DFT results

compound, symmetry, system, theory, remark, result
MnFe, P4/mmm, "(110) surface, 8.6 Å film", PBEsol, doubtful, surface energy 3.86 J/m²
ordered Ta₀.₅Nb₁.₅O₅, No. 8, -, PBEsol, -, avg. distance from Ta to its 6 NNs 1.983 angstrom; avg. distance from Nb to its 6 NNs 1.990 angstrom
In4Ga2Se3S3, -, sheet, SCAN, -, ionization potential (IP) 6.30 eV
ordered GaTe₀.₅S₀.₅, -, 2D sheet, PBEsol, -, ionization potential (IP) 5.63 eV